When the aqueous cleavage of the Si-O bond of Si(OH)3-OH by HF with HCl (explicit solvation by 3 extra waters, 1 molar etchant in preassociated form, associative channel, distinct from the lowest channel identified) is calculated with ωB97M-V/SMD//B3LYP-D4 (remark: this method missed its lab check), the Gibbs energy barrier at 25 °C (largest rise from the reactants or any minimum reached first) is 61.3 kJ/mol.

We ran ωB97M-V/C-PCM//B3LYP-D4 on the aqueous cleavage of the Si-O bond of Si(OSiH3)(OH)2-OSiH3 (a cluster model of SiO2) by water (3 further explicit waters, in pure water, an alternative to the lowest path found, associative path) (remark: this method missed its lab check) and found that its Gibbs energy barrier at 25 °C (largest rise from the reactants or any minimum reached first) is 103.3 kJ/mol.

When aqueous Si-N acid hydrolysis of Si(NHSiH3)2(NH2)-NHSiH3 (SiN cluster model) with H3O⁺ (3 additional explicit water molecules, 1 M etchant, associative mechanism) is calculated with PBE0-D3(BJ)/SMD//B3LYP-D4 (remark: this method missed its lab check; ωB97M-V's Si-N barriers are far below those from measured etch rates), the Gibbs energy barrier at 25 °C (largest rise from the reactants or any minimum reached first) is 37.5 kJ/mol and the log10 of the Eyring rate per bond in s⁻¹ (25 °C, 1 mol/L of etchant) is 6.2.

We ran DLPNO-CCSD(T)/CBS//B3LYP-D4 plus ωB97M-V/SMD solvation on the aqueous cleavage of the B-N bond of B(OH)2-NHSiH3 (a cluster model of SiBN) by HF (3 further explicit waters, etchant at 1 mol/L, associative path) (remark: this method missed its lab check) and found that its Gibbs energy barrier at 25 °C (largest rise from the reactants or any minimum reached first) is 82.3 kJ/mol and its log10 of the Eyring rate per bond in s⁻¹ (25 °C, 1 mol/L of etchant) is -1.6.

When the aqueous reaction Si(NH2)3-NHSi(NH2)3 + HF2⁻ (Si–N scission, SiN_x cluster model) (3 additional explicit water molecules, 1 M etchant, associative mechanism) is calculated with LC-ωPBE-D3(BJ)/SMD//B3LYP-D4 (remark: this method missed its lab check; probably overstates the barrier, as another protonated group would leave first; ωB97M-V's Si-N barriers are far below those from measured etch rates), the Gibbs energy barrier at 25 °C (largest rise from the reactants or any minimum reached first) is 52.9 kJ/mol and the log10 of the Eyring rate per bond in s⁻¹ (25 °C, 1 mol/L of etchant) is 3.5.

We ran ωB97M-V/C-PCM//B3LYP-D4 on the aqueous oxidation of the Si-Ge bond of Si(OH)3-GeH3 (a cluster model of SiGe) by H2O2 (3 further explicit waters, etchant at 1 mol/L, multistep oxidation) (remark: this method missed its lab check; ωB97M-V's barriers for Ge and SiGe are far above those from measured etch rates) and found that its Gibbs energy barrier at 25 °C (largest rise from the reactants or any minimum reached first) is 94.6 kJ/mol and its log10 of the Eyring rate per bond in s⁻¹ (25 °C, 1 mol/L of etchant) is -3.8.

When aqueous Si–N bond cleavage by F⁻ at a SiF-NH corner site of the Si4(NH)6 cage model of silicon nitride (other corners H-terminated) (3 additional explicit water molecules, 1 M etchant, associative mechanism) is calculated with r²SCAN-D4/SMD//B3LYP-D4 (remark: this method missed its lab check; ωB97M-V's Si-N barriers are far below those from measured etch rates), the Gibbs energy barrier at 25 °C (largest rise from the reactants or any minimum reached first) is 54.4 kJ/mol and the log10 of the Eyring rate per bond in s⁻¹ (25 °C, 1 mol/L of etchant) is 3.3.

We ran ωB97M-V/C-PCM//B3LYP-D4 on the aqueous cleavage of the In-As bond of InCl2(H2O)-AsH2 (a cluster model of InAs) by H3PO4 (3 further explicit waters, etchant at 1 mol/L, a path on which the metal first binds the new group) (remark: this method missed its lab check; the metal has fewer neighbors than in many solids, so may react far more easily than its film; the metal may hold too few waters; ωB97M-V's barriers on metals are below measured ones) and found that its Gibbs energy barrier at 25 °C (largest rise from the reactants or any minimum reached first) is 77.5 kJ/mol and its log10 of the Eyring rate per bond in s⁻¹ (25 °C, 1 mol/L of etchant) is -0.8.

We ran ωB97M-V/SMD//B3LYP-D4 on the aqueous cleavage of the Si-O bond of Si(OH)F2-OSiH3 (a cluster model of SiO2) by HF2⁻ (2 further explicit waters, etchant at 1 mol/L, an alternative to the lowest path found, associative path) (remark: this method missed its lab check) and found that its Gibbs energy barrier at 25 °C (largest rise from the reactants or any minimum reached first) is 35.6 kJ/mol.

When the aqueous cleavage of the Si-O bond of Si(OH)2-O in the ring Si(OH)2O(Si(OH)2O)2 (a cluster model of strained SiO2) by water (3 further explicit waters, in pure water, an alternative to the lowest path found, associative path) is calculated with ωB97M-V/SMD//B3LYP-D4 (remark: this method missed its lab check), the Gibbs energy barrier at 25 °C (largest rise from the reactants or any minimum reached first) is 103.2 kJ/mol.

We ran LC-ωPBE-D3(BJ)/SMD//B3LYP-D4 on the aqueous cleavage of the Ti-O bond of Ti(OH)3-OTi(OH)3 (a cluster model of TiO2) by F⁻ (3 further explicit waters, etchant at 1 mol/L, a path on which the metal first binds the new group) (remark: this method missed its lab check; the metal has fewer neighbors than in many solids, so may react far more easily than its film; the metal may hold too few waters; ωB97M-V's barriers on metals are below measured ones; forms with a further bridge, which can be much lower, were left out) and found that its Gibbs energy barrier at 25 °C (largest rise from the reactants or any minimum reached first) is 41.7 kJ/mol and its log10 of the Eyring rate per bond in s⁻¹ (25 °C, 1 mol/L of etchant) is 5.5.

We ran LC-ωPBE-D3(BJ)/SMD//B3LYP-D4 on Ti–O bond cleavage in TiF3-OTi(OH)3 (a cluster model of TiO2) by HF together with H3O⁺ in aqueous solution (3 additional explicit water molecules, 1 M preassociated etchant, incoming ligand binds to the metal first) (remark: this method missed its lab check; the metal has fewer neighbors than in many solids, so may react far more easily than its film; the metal may hold too few waters; ωB97M-V's barriers on metals are below measured ones; forms with a further bridge, which can be much lower, were left out) and found that its Gibbs energy barrier at 25 °C (largest rise from the reactants or any minimum reached first) is 34.0 kJ/mol and its log10 of the Eyring rate per bond in s⁻¹ (25 °C, 1 mol/L of preassociated etchant) is 6.8.

We ran LC-ωPBE-D3(BJ)/SMD//B3LYP-D4 on the aqueous cleavage of the Al-N bond of Al(OH)2(H2O)-NHAl(OH)2(H2O) (a cluster model of AlN) by F⁻ (3 further explicit waters, etchant at 1 mol/L, a path on which the metal first binds the new group) (remark: this method missed its lab check; the metal has fewer neighbors than in many solids, so may react far more easily than its film; the metal may hold too few waters; ωB97M-V's barriers on metals are below measured ones; forms with a further bridge, which can be much lower, were left out) and found that its Gibbs energy barrier at 25 °C (largest rise from the reactants or any minimum reached first) is 56.1 kJ/mol and its log10 of the Eyring rate per bond in s⁻¹ (25 °C, 1 mol/L of etchant) is 3.0.

When the aqueous cleavage of the Sn-O bond of Sn(OH)3-OGa(OH)2(H2O) (a cluster model of an oxide of In, Ga, Zn or Sn, such as IGZO or ITO) by H3PO4 (3 further explicit waters, etchant at 1 mol/L, a second alternative to the lowest path found, a path on which the metal first binds the new group) is calculated with ωB97M-V/SMD//B3LYP-D4 (remark: this method missed its lab check; the metal has fewer neighbors than in many solids, so may react far more easily than its film; the metal may hold too few waters; ωB97M-V's barriers on metals are below measured ones; forms with a further bridge, which can be much lower, were left out), the Gibbs energy barrier at 25 °C (largest rise from the reactants or any minimum reached first) is 60.9 kJ/mol.

We ran ωB97M-V/C-PCM//B3LYP-D4 on the aqueous cleavage of the Si-O bond of Si(OH)-O at a corner of the prism Si6O9, on the edge between its two triangles, whose other corners bear H (a cluster model of SiO2) by HF with H3O⁺ (3 further explicit waters, etchant at 1 mol/L, its parts already together, a second alternative to the lowest path found, associative path) (remark: this method missed its lab check) and found that its Gibbs energy barrier at 25 °C (largest rise from the reactants or any minimum reached first) is 81.1 kJ/mol.

We ran r²SCAN-D4/SMD//B3LYP-D4 on aqueous-phase scission of the germanium–oxygen bond in GeH2(SiH3)-OH (a molecular model for SiGe) by the HF2⁻ ion (with 3 extra explicit water molecules and 1 M etchant, via an associative route other than the lowest route identified) (remark: this method missed its lab check; rough, as a constrained structure stands in for a saddle) and found that its Gibbs energy barrier at 25 °C (largest rise from the reactants or any minimum reached first) is 46.1 kJ/mol.

We ran ωB97M-V/C-PCM//B3LYP-D4 on the HOCl-induced oxidation in water of the Ge–Si linkage in a Ge(SiH3)(OH)2–SiH3 cluster representing SiGe (1 M etchant, +3 explicit H2O, multi-step oxidation) (remark: this method missed its lab check; ωB97M-V's barriers for Ge and SiGe are far above those from measured etch rates) and found that its Gibbs energy barrier at 25 °C (largest rise from the reactants or any minimum reached first) is 66.8 kJ/mol and its log10 of the Eyring rate per bond in s⁻¹ (25 °C, 1 mol/L of etchant) is 1.1.

When the cleavage of the Si–O bond by H2SO4 in water for the Si(OSiH3)(OH)2-OSiH3 cluster model of SiO2 (associative mechanism, 3 additional explicit waters, preformed etchant complex at 1 mol/L) is calculated with ωB97M-V/C-PCM//B3LYP-D4 (remark: this method missed its lab check), the Gibbs energy barrier at 25 °C (largest rise from the reactants or any minimum reached first) is 73.9 kJ/mol and the log10 of the Eyring rate per bond in s⁻¹ (25 °C, 1 mol/L of preassociated etchant) is -0.2.

We ran ωB97M-V/SMD//B3LYP-D4 on aqueous-phase scission of the hafnium–oxygen bond in Hf(OH)3-OHf(OH)3 (a molecular model for HfO2) by the OH⁻ ion (reactants plus 3 explicit H2O, etchant conc. 1 M, hydrolysis route) (remark: this method missed its lab check; the metal has fewer neighbors than in many solids, so may react far more easily than its film; the metal may hold too few waters; ωB97M-V's barriers on metals are below measured ones; forms with a further bridge, which can be much lower, were left out) and found that its Gibbs energy barrier at 25 °C (largest rise from the reactants or any minimum reached first) is 55.5 kJ/mol and its log10 of the Eyring rate per bond in s⁻¹ (25 °C, 1 mol/L of etchant) is 3.1.

We ran DLPNO-CCSD(T)/CBS//B3LYP-D4 plus ωB97M-V/SMD solvation on the aqueous reaction Si(OH)3-OH + H2F3⁻ (Si–O bond scission) (with 3 extra explicit water molecules and 1 M etchant, via an associative route other than the lowest route identified) (remark: this method missed its lab check) and found that its Gibbs energy barrier at 25 °C (largest rise from the reactants or any minimum reached first) is 56.7 kJ/mol.

We ran LC-ωPBE-D3(BJ)/SMD//B3LYP-D4 on the aqueous cleavage of the Si-O bond of Si(OH)2-O in the ring Si(OH)2O(SiH2O)2 (a cluster model of strained SiO2) by water (+3 explicit H2O, pure H2O, associative) (remark: this method missed its lab check) and found that its Gibbs energy barrier at 25 °C (largest rise from the reactants or any minimum reached first) is 81.3 kJ/mol and its log10 of the Eyring rate per bond in s⁻¹ (25 °C, in pure water) is -1.4.

When the cleavage of the Ga–P bond by HF in water for the GaCl2(H2O)-PH2 cluster model of GaP (3 additional explicit H₂O, etchant at 1 mol L⁻¹, path starting with binding of the new group at the metal center) is calculated with ωB97M-V/C-PCM//B3LYP-D4 (remark: this method missed its lab check; the metal has fewer neighbors than in many solids, so may react far more easily than its film; the metal may hold too few waters; ωB97M-V's barriers on metals are below measured ones), the Gibbs energy barrier at 25 °C (largest rise from the reactants or any minimum reached first) is 39.7 kJ/mol and the log10 of the Eyring rate per bond in s⁻¹ (25 °C, 1 mol/L of etchant) is 5.8.

When HF attack on cluster-modeled low-k organosilicate (Si(CH3)2(OH)-OSiH3) in water with Si-O bond rupture (with 3 extra explicit water molecules and 1 M etchant, via an associative route other than the lowest route identified) is calculated with ωB97M-V/SMD//B3LYP-D4 (remark: this method missed its lab check), the Gibbs energy barrier at 25 °C (largest rise from the reactants or any minimum reached first) is 83.5 kJ/mol.

We ran r²SCAN-D4/SMD//B3LYP-D4 on the aqueous oxidation of the Si-Sn bond of SiF3-SnH3 (a cluster model of SiGeSn) by HO2⁻ (3 further explicit waters, etchant at 1 mol/L, an alternative to the lowest path found, multistep oxidation) (remark: this method missed its lab check; rough, as a constrained structure stands in for a saddle) and found that its Gibbs energy barrier at 25 °C (largest rise from the reactants or any minimum reached first) is 19.3 kJ/mol.

We ran ωB97M-V/C-PCM//B3LYP-D4 on the aqueous cleavage of the Si-N bond of Si(NH2)(OH)2-NH2 (a cluster model of silicon nitride) by HF2⁻ (3 further explicit waters, etchant at 1 mol/L, an alternative to the lowest path found, associative path) (remark: this method missed its lab check; ωB97M-V's Si-N barriers are far below those from measured etch rates) and found that its Gibbs energy barrier at 25 °C (largest rise from the reactants or any minimum reached first) is 53.2 kJ/mol.

When the aqueous oxidation of the Si-Si bond of Si(OSiH3)(SiH3)(OH)-SiH3 (a cluster model of silicon with oxygen) by H2O2 (1 M etchant, 3 extra explicit solvent waters, competing path to the lowest found, oxidation in multiple steps) is calculated with r²SCAN-D4/SMD//B3LYP-D4 (remark: this method missed its lab check), the Gibbs energy barrier at 25 °C (largest rise from the reactants or any minimum reached first) is 60.3 kJ/mol.

When the aqueous cleavage of the Si-F bond of SiH2(SiH3)-F (a cluster model of silicon after a halogen's etch) by OH⁻ (3 further explicit waters, etchant at 1 mol/L, associative path) is calculated with r²SCAN-D4/SMD//B3LYP-D4 (remark: this method missed its lab check; rough, as its top isn't a saddle), the Gibbs energy barrier at 25 °C (largest rise from the reactants or any minimum reached first) is 32.9 kJ/mol and the log10 of the Eyring rate per bond in s⁻¹ (25 °C, 1 mol/L of etchant) is 7.0.

We ran LC-ωPBE-D3(BJ)/SMD//B3LYP-D4 on the aqueous cleavage of the B-N bond of B(OH)2-NHB(NH2)2 (a cluster model of boron nitride) by F⁻ (with 3 extra explicit water molecules and 1 M etchant, via an associative route other than the lowest route identified) (remark: this method missed its lab check) and found that its Gibbs energy barrier at 25 °C (largest rise from the reactants or any minimum reached first) is 82.1 kJ/mol.

We ran r²SCAN-D4/SMD//B3LYP-D4 on the Ge(OH)3-OGe(OH)3 + 2 HF reaction (aqueous, Ge-O cleavage, GeO2 cluster model) (explicit solvation by 3 extra waters, 1 molar etchant in preassociated form, associative channel, distinct from the lowest channel identified) (remark: this method missed its lab check) and found that its Gibbs energy barrier at 25 °C (largest rise from the reactants or any minimum reached first) is 33.8 kJ/mol.

We ran PBE0-D3(BJ)/SMD//B3LYP-D4 on the Zr–N bond-breaking step in wet etching of surface-oxidized zirconium nitride by aqueous HF with H3O⁺ (Zr(OH)3-NH2 cluster) (3 additional explicit water molecules, 1 M preassociated etchant, incoming ligand binds to the metal first) (remark: this method missed its lab check; the metal has fewer neighbors than in many solids, so may react far more easily than its film; the metal may hold too few waters; ωB97M-V's barriers on metals are below measured ones) and found that its Gibbs energy barrier at 25 °C (largest rise from the reactants or any minimum reached first) is 48.3 kJ/mol and its log10 of the Eyring rate per bond in s⁻¹ (25 °C, 1 mol/L of preassociated etchant) is 4.3.

We ran LC-ωPBE-D3(BJ)/SMD//B3LYP-D4 on TaO(OH)2–OTaO(OH)2 + H3O⁺(aq) (Ta–O acid hydrolysis, Ta2O5 cluster model) (reactants plus 6 explicit H2O, etchant conc. 1 M, hydrolysis route) (remark: this method missed its lab check; the metal has fewer neighbors than in many solids, so may react far more easily than its film; the metal may hold too few waters; ωB97M-V's barriers on metals are below measured ones; forms with a further bridge, which can be much lower, were left out) and found that its Gibbs energy barrier at 25 °C (largest rise from the reactants or any minimum reached first) is 103.9 kJ/mol and its log10 of the Eyring rate per bond in s⁻¹ (25 °C, 1 mol/L of etchant) is -5.4.

When the aqueous cleavage of the Ge-Ge bond of GeH2(GeH3)-GeH3 (a cluster model of germanium) by water (helped by H3PO4) (3 further explicit waters, etchant at 1 mol/L, direct path with no adduct) is calculated with r²SCAN-D4/SMD//B3LYP-D4 (remark: this method missed its lab check; ωB97M-V's barriers for Ge and SiGe are far above those from measured etch rates), the Gibbs energy barrier at 25 °C (largest rise from the reactants or any minimum reached first) is 177.0 kJ/mol and the log10 of the Eyring rate per bond in s⁻¹ (25 °C, 1 mol/L of etchant) is -18.2.